DFT results

C15 Pt2Ca (Fd-3m), geometry optimized at the r²SCAN level / r2SCAN + spin-orbit coupling / areal ballistic conductance for transport normal to the (001) plane: 0.589 ×10¹⁵ S/m² / areal ballistic conductance for transport normal to the (110) plane: 0.604 ×10¹⁵ S/m² / areal ballistic conductance for transport normal to the (111) plane: 0.575 ×10¹⁵ S/m²
α-cristobalite SiO2(101) with 4.9 single silanols per nm², band of the torsion of OH bonded to Si (one mode per cell) at the reacting site after the step O-H* + HfCl4 → O-HfCl3* + HCl, 1.6 nm² cell / r2SCAN+rVV10 (remark: such values missed their lab check in r2SCAN+rVV10; the product may have lower forms) / harmonic wavenumber: 506 cm⁻¹ / harmonic vibrational frequency upon H-to-D isotopic substitution: 368 cm⁻¹
fluorine-modified NiSi(010) (initially bare, 10.6 adsorbed F/nm², Pnma indexing with b as the smallest lattice constant), reaction 1/2 F2(g) → F(surface), 1.13 nm² surface cell / rev-vdW-DF2//r2SCAN+rVV10 (remark: not checked against measurements; a rebuilt layer, which a real surface needn't reach; the starting surface has a lower form) / ΔEr averaged over coverage from 0 to this value: -3.98 eV / mean differential reaction energy over the coverage step from 7.1 per nm² to this coverage: -3.61 eV
F-adsorbed Ir(111) (θ = 11.8 F/nm², initially adsorbate-free surface), 0.76 nm² surface cell / r2SCAN+rVV10 / broken back-bond count per simulation cell: 0.0
cubic Nb-Al compound Nb3Al (Pm-3n), O at an interstitial site / r²SCAN (remark: the lattice has imaginary phonons in one or more functionals; may depend on the cell's size) / point-defect relaxation volume from a 216-site supercell calculation: 9.0 Å^3 / shortest defect–Al distance: 1.81 Å / Bader charge of the O defect atom: -1.52 e
H-Si(100)(2×1) with one Si-H bond on each dimer atom, one impact of a neutral 25 eV Ar atom, incident along the normal, on a line that passes 0.35 Å from H 1.4 Å above the top and 0.28 Å from Si at the top, slab at 0 K / RPBE on r2SCAN geometries (remark: not checked against measurements; a longer run might end differently; one trajectory, not a mean) / energy of the relaxed post-impact slab and all outgoing species at rest, relative to the initial slab plus the isolated projectile: 2.54 eV
clean (110) surface of tungsten, one impact of a neutral 25 eV Ar atom, normal impact on a slab at 0 K, aimed 0.1 Å away from the topmost W, with a top W atom 0.10 Å off the incident axis and another W, 2.1 Å deep, 1.48 Å off it, taken when the force acting on the projectile is strongest / RPBE on r2SCAN geometries (remark: not checked against measurements; one trajectory, not a mean) / relative potential energy (reference: substrate at rest, projectile far from the surface): 22.09 eV
a free-standing (112) film of 8 cation layers cut from tetragonal (P42/nmc) ZrO2, indexed on a 3.6 × 3.6 × 5.2 Å cell, with 1 × (3 O replaced by 2 N) on each face per 37 Å² cell / r2SCAN+rVV10 (remark: not checked against measurements) / ΔE_bulk of the parent phase relative to the m-phase (P21/c): 60.9 meV per cation
polar Pca2₁ phase of Hf0.5Zr0.5O2 with 12.5 cat.% Lu and 12.5 cat.% Ta, fully relaxed, single Hf12Zr12Lu4Ta4O64 SQS / r²SCAN (remark: not checked against measurements) / arithmetic mean of the Voigt and Reuss bulk moduli: 199 GPa / VRH shear modulus: 107 GPa
the gas-phase reaction SiHMe3 → SiMe3 + H / a collision-limit estimate on ωB97M(2)//PBE0-D3(BJ) (remark: not checked against measurements) / log10 of the upper limit to the high-pressure-limit rate constant (s⁻¹) at 200 °C: -26.9 / log10 of the upper limit to the high-pressure-limit rate constant (s⁻¹) at 300 °C: -19.3 / log10 of the upper limit to the high-pressure-limit rate constant (s⁻¹) at 400 °C: -13.9
La-substituted wurtzite Al0.75Sc0.25N (16.7% cation-site substitution), (0001) thin film, in-plane biaxial strain -1%, one Al28Sc12La8N48 quasirandom supercell, homogeneous ferroelectric switching along the path through the planar h-BN-like configuration / r²SCAN (remark: the same calculation in r2SCAN+rVV10 missed its lab check; real films switch at far lower fields) / Ec (intrinsic, max. path slope, forward): 31.5 MV/cm / ideal coercive field from the steepest point of the switching energy profile, backward: 32.8 MV/cm
hydroxylated α-Al2O3(0001), with 15.3 bridging OH per nm², reaction O-H* + O-AlCl2* → (O)2AlCl* + HCl (later ligand exchange; following O-H* + AlCl3 → O-AlCl2* + HCl; the grafted Al is bonded to one O and two OH of the surface), 1.37 nm² cell / r2SCAN+rVV10 (remark: the saddle covers only part of the step) / Bader partial charge of the reacting oxygen atom at the transition state: -1.59 e / Bader partial charge of the reacting hydrogen atom at the transition state: 0.56 e / Bader partial charge of the reacting aluminum atom at the transition state: 2.56 e / Bader partial charge of the reacting chlorine atom at the transition state: -0.73 e